We ran r2SCAN on hexagonal YbBeSi (P63/mmc) and found that its volume is 17.6 Å³ per atom.

When hexagonal AlNbO3 (P-6m2) is calculated with HSE06, the computed least direct gap is 2.61 eV.

We ran an independent-particle absorption spectrum (r2SCAN+rVV10, shifted to HSE06's gap) on tetragonal K2PdCl4 (P4/mmm) and found that its birefringence at 589 nm is 0.229, its refractive index at 589 nm is 1.77 and its computed height of the onset of absorption above the band gap is 1.49 eV. As measured, it has a refractive index of 1.714 (middle principal value).

We ran r2SCAN on monoclinic Li2TmCuO4 (C2/m) (remark: 4f moments left out) and found that its net moment is 0.00 μB per atom.

When tetragonal CsNa2BN2 (I4/mmm) is calculated with r2SCAN, the static permittivity is 9.5.

When delafossite CuScO2 (R-3m) is calculated with HSE06, on the structure from r2SCAN, the electronic permittivity in HSE06 is 4.65.

When monoclinic LaTaON2 (Cc) is calculated with r2SCAN (remark: without LO-TO splitting), the top optical phonon is 957 cm⁻¹.

When K2NiH5 (P4/mmm) is calculated with r2SCAN+rVV10, the energy of formation is -0.26 eV per atom.